First-principles data

DFT (PBE) gives D022 niobium trialuminide(100) surface (thickness t = 5.7 Å) a DOS within ~0.2 eV of EF of 0.663 states/eV per atom.
DFT-LDA gives Cs2PbSnI6 (space group Pmc21) a volume per atom of 40.7 A^3/atom.
DFT (PBEsol) predicts that a slab model of the (110) surface of rhodium metal (≈8 Å thick, Rh → Ni substitution at the outermost Rh sites) has a net spin moment of 0.40 μB/atom.
r2SCAN meta-GGA predicts that a neutral Ba interstitial in BaSr3 (space group Fm-3m) (32-atom cell, Ba-rich) has an energy of formation of 1.32 eV.
MACE-MPA-0 (machine-learned potential) gives Ta3NbAs6P2 (space group Cm) a heat of formation of -0.51 eV per atom.
DFT (PBEsol) gives a neutral Ru vacancy defect in FeSi-type ruthenium monosilicide (32-atom supercell) a theoretical E_gap (HOMO-LUMO) of 0.000 eV.
DFT (PBEsol) predicts that alpha-arsenic tritelluride (space group C2/m) (remark: doubtful: it includes the strain energy of another functional's geometry) has a heat of formation of 0.00 eV per atom. Experiment gives it a formation enthalpy of -9 kcal/mol (298 K).
r2SCAN meta-GGA predicts that neutral H in an interstitial position in silver(I,III) oxide (space group P42/mmc) (32-atom supercell) has a DOS within ~0.4 eV of EF of 0.475 states/eV per atom.
DFT (PBE) gives the (11-20) surface of Zn5S2Se2Te (space group R3m) (6.0 Å film) (remark: doubtful: it includes the strain energy of another functional's geometry) a surface energy γ of 0.36 J/m².
DFT (PBE) gives Hg2Na(10-10) surface (space group P6/mmm) (thickness t = 13.5 Å) a DOS within ~0.2 eV of EF of 0.375 states/eV per atom.
PET-OMAD-S+D3(BJ) (machine-learned potential) predicts that a two-dimensional crystal of Sn2HfS4Se2 (space group Cm) (2 ML) has an energy of cleavage of 0.57 J/m².
PET-OMAD-S (machine-learned potential) gives MoWTe4 (space group Pmn21) (remark: doubtful: it includes the strain energy of another functional's geometry) a heat of formation of -0.15 eV per atom.
revPBE gives NbHfCN (space group P3m1) a DOS within ~0.4 eV of EF of 0.197 states/eV per atom.
SCAN predicts that a sheet of ZrSn2S6 has a CBM depth below vacuum of 5.68 eV.
DFT (PBEsol) gives ZnLi2Ge (space group F-43m) a DOS within ~0.4 eV of EF of 0.065 states/eV per atom.
DFT-LDA predicts that Ge2SiC3(010) surface (space group Cm) (thickness t = 4.8 Å) has a WF of 4.79 eV.
DFT (PBE) gives substitutional Ga on the Zn site in rock-salt zinc oxide (sublattice concentration 1/16) (remark: doubtful) a theoretical maximum bandgap in the neighbourhood of the Fermi energy of 0.432 eV. In the lab, undoped ZnO (phase not stated) shows a band gap of 3.2 eV (near room temperature).
DFT (PBE) gives substitutional Sn on the Nb site in zeta-niobium(V) oxide (sublattice concentration 1/8) an a of 13.02 Å, a cell parameter along the b axis of 4.933 Å, a unit-cell parameter c of 5.650 Å, a ⟨d⟩ from the doped site to its 6 NNs of 2.081 Å and a change in average atomic volume of 1.362 %.
DFT (PBE) gives MoGeO4 (space group Cmmm) (remark: not the ground state; without LO-TO splitting) a highest Γ-point phonon frequency of 733 cm^-1.
HSE06@PBE predicts that CdBaSbF(100) surface (space group P4/nmm) (thickness t = 4.6 Å) has a theoretical band gap Eg of 1.20 eV.
DFT (PBE) predicts that the (100) surface of CuZnAl4 (space group I422) (9.3 Å film) has a ⟨dNN⟩ of 2.523 Å, a height difference between the highest and lowest nuclei in the film of 7.365 Å and a closest atom–atom distance of 2.463 Å.
BLYP gives the (11-20) surface of TiCu (space group P-6m2) (8.1 Å film) a WF of 2.47 eV.
DFT (PBEsol) gives a neutral native As interstitial in gallium arsenide (32-atom cell, As-rich growth conditions) an energy of formation of 3.26 eV.
PBEsol0 gives Hg4Se3Te (space group P3m1) a theoretical maximum bandgap in the neighbourhood of the Fermi energy of 0.672 eV and a theoretical E_gap (HOMO-LUMO) of 0.672 eV.